HSE06 hybrid DFT run on Ca2ZnCu11Ge4 in I4/mmm (remark: doubtful) finished: energy of mixing from CaCu6Ge2 and CaZn6Ge2 in the P4/mmm structure = -27.42 meV/atom